Calculated properties

| formula | case | theory | remark | result |
|---|---|---|---|---|
| (CH3)3CNH adsorbed on Mo/Si-terminated tetragonal MoSi2(110) | - | r²SCAN+rVV10//rev-vdW-DF2 | the same calculation in rev-vdW-DF2 missed its lab check | formation energy (gas-phase references: CH4, NH3, H2) 1.93 eV |
| amorphous mixed oxide of indium, gallium and zinc in the atomic proportions 2:1:3 | O atom (bonded to 1 In, 1 Ga and 2 Zn; to 1 Ga and 2 Zn without the defect; 3.71 Å from the defect) at an O vacancy (charge +2; the missing O was bonded to 1 In, 1 Ga and 2 Zn; nearest metals Zn at 1.8 Å, In at 2.1 Å, Zn at 2.5 Å, Ga at 2.7 Å and Zn at 3.1 Å) | LAK on r²SCAN geometries | such values missed their lab check; a learned potential made the glass; includes a lasting rearrangement of the glass | nuclear quadrupole coupling constant C_Q of ¹⁷O -1.88 MHz |
| CCHCHCC adsorbate on Rh(211) | - | rev-vdW-DF2 | this method missed its lab check | energy of formation from CH4(g) and H2(g) 4.92 eV |
| F at the Rh/TaN coincidence phase boundary, (111) plane of Rh against the N-terminated (0001) plane of WC-type TaN | 1 solute per 1.00 nm², 16:13 surface unit cell match, twist angle 13.9°, TaN strain 1.5% and 1.5% | PBEsol | the same calculation in r2SCAN missed its lab check; an idealized interface, with no sites tried inside the TaN; the fracture surfaces are metastable | effect of solute on work of separation, per solute atom, Rice-Wang (positive = cohesion-enhancing, negative = embrittling), Rh-side fracture surface carrying the solute -2.14 eV |